First-principles data

Compound & Space group & Theory & Result \\
\hline
CaSn(BO3)2 & R-3 & DFT (r2SCAN) & hole self-trapping energy 0.75 eV; STH level depth 2.02 eV \\
rhombohedral InTlF$_{6}$ & R-3, no. 148 & r2SCAN+rVV10 & V/N 14 Å³ per atom \\
orthorhombic SiPS & Pnna, no. 52 & HSE06+D3 & E$_{form}$ -0.4 eV atom⁻¹ \\
rhombohedral W$_{3}$V$_{3}$Si$_{2}$ & R32, no. 155 & DFT (r2SCAN) & theoretical density 11.49 g/cm³; ΔE vs. competing phases -10 meV per atom; energy of cohesion 6.31 eV atom⁻¹; density of states at the Fermi level 0.37 per eV per atom \\
Cu Σ5(210) with Ag & - & VASP (PBEsol) & interfacial separation energy 2.75 J/m²; average segregation energy -0.539 eV per solute; embrittling potency 0.136 eV per solute; segregation energy of the most weakly bound segregant -0.539 eV \\
tetragonal IrW(100) surface & P4/mmm, no. 123 & DFT-PBE & work function φ 4.6 eV \\
chalcopyrite CuBTe$_{2}$ & - & hybrid DFT (HSE06) & calculated direct band gap 1.89 eV \\
orthorhombic Th$_{5}$K$_{2}$Si$_{12}$(001) surface & Immm, no. 71 & DFT-PBE & surface formation energy 0.1 J/m² \\
CsCo2O4 & I-4 & r2SCAN+U & theoretical density 3.83 g/cm³ \\
Ba2Au & P63mc & r2SCAN+rVV10 & V/N 49 Å³ per atom \\
cubic Sc$_{2}$ZnS$_{4}$ & Fd-3m, no. 227 & a fit to the RPA's screening (on r2SCAN's bands) & inverse range of the dielectric screening 1.29 Å⁻¹ \\
GaAs: GaAs with 1 B and 2 H added, and 1 Ga removed, in charge state −2, structure 2eb997 & - & DFT (r2SCAN) & energy change from the start -0.51 eV \\